DFT results

- Rb3AuCl2 (space group Immm): r2SCAN (remark: without LO-TO splitting) highest zone-center phonon 125 cm-1
- TiNiGa intermetallic (space group I4mm, No. 107): MACE-MPA-0 (machine-learned potential) (remark: without LO-TO splitting) highest zone-center phonon 222 cm-1